DFT results

| Formula | Symmetry | System | Method | Formation energy E_f [eV] |
|---|---|---|---|---|
| Al₂GaInN₁₂Sc₈ | P1̄ | neutral vacancy on the N sublattice (site 6 of 6), 24-atom cell, from the pure elements | PBE | 4.0 |